Computed values

compound, symmetry, method, result
AuPbTl₂Br₆, P1̄, r²SCAN+rVV10 shifted to the HSE06 gap, "RI at 589 nm (vibration direction 34° from b) 1.20; n (λ = 589 nm, E at 65° to c) 2.25; n (λ = 589 nm, E at 27° to c) 2.49"
AuBaF₆, P1̄, r²SCAN shifted to the HSE06 gap, "RI at 589 nm (vibration direction 40° from b) 1.77; principal refractive index at 589 nm (axis close to the bc-plane normal) 1.81; n (λ = 589 nm, E at 46° to c) 2.11"
GaMg₂BiO₆, R3, r²SCAN shifted to the HSE06 gap, "n(E ⊥ c) at 589 nm 2.21; n (E ∥ c, λ = 589 nm) 2.19"
Ag₂SeF₆, P4₂/mnm, r²SCAN shifted to the HSE06 gap, "n(E ⊥ c) at 589 nm 1.82; n (E ∥ c, λ = 589 nm) 1.83"
C₁₀H₁₂N₄O₅S, P1, r²SCAN+rVV10 shifted to the HSE06 gap, "refractive index at 589 nm in a direction 49° from the a axis 1.56; n (λ = 589 nm, E at 36° to c) 1.90; RI at 589 nm (vibration direction 39° from b) 1.92"
AuLu₃O₆, P1̄, r²SCAN shifted to the HSE06 gap, "refractive index at 589 nm in a direction 36° from the a axis 2.01; n (λ = 589 nm, E at 24° to c) 2.26; principal refractive index at 589 nm approximately along b* 2.35"
NpLaCs₂Se₄, P3̄m1, r²SCAN+rVV10 shifted to the HSE06 gap, "n(E ⊥ c) at 589 nm 2.69; n (E ∥ c, λ = 589 nm) 2.29"
CaMnMo2O8, I-4m2, r²SCAN+U shifted to the HSE06 gap, "n(E ⊥ c) at 589 nm 2.02; n (E ∥ c, λ = 589 nm) 2.11"
ZnCaAsF, P4/nmm, r²SCAN shifted to the HSE06 gap, "n(E ⊥ c) at 589 nm 3.11; n (E ∥ c, λ = 589 nm) 2.78"
Ag₅PS₄Cl₂, Amm2, r²SCAN shifted to the HSE06 gap, "refractive index at 589 nm for light polarized along a 2.45; refractive index n along [010] at λ = 589 nm 2.53; n (E ∥ c, λ = 589 nm) 2.42"
MoCeLi₂O₄, I4̄m2, r²SCAN+U shifted to the HSE06 gap, "n(E ⊥ c) at 589 nm 2.06; n (E ∥ c, λ = 589 nm) 2.03"
PtAl2Br8, C2/m, r²SCAN+rVV10 shifted to the HSE06 gap, "n (λ = 589 nm, E at 30° to c) 1.82; refractive index n along [010] at λ = 589 nm 1.93; refractive index at 589 nm in a direction 36° from the a axis 2.05"
SrCoN3, C2/m, r²SCAN shifted to the HSE06 gap, "refractive index n along [010] at λ = 589 nm 1.99; refractive index at 589 nm in a direction 10° from the a axis 3.28; n (λ = 589 nm, E at 24° to c) 3.82"
CeLa₃K₃Se₈, R3̄m, r²SCAN+rVV10 shifted to the HSE06 gap, "n(E ⊥ c) at 589 nm 2.56; n (E ∥ c, λ = 589 nm) 2.23"
SrSiN2, Cmce, r²SCAN shifted to the HSE06 gap, "refractive index at 589 nm for light polarized along a 2.11; refractive index n along [010] at λ = 589 nm 2.12; n (E ∥ c, λ = 589 nm) 2.12"
K2PtP2, Cmcm, r²SCAN+rVV10 shifted to the HSE06 gap, "refractive index at 589 nm for light polarized along a 2.96; refractive index n along [010] at λ = 589 nm 3.48; n (E ∥ c, λ = 589 nm) 3.85"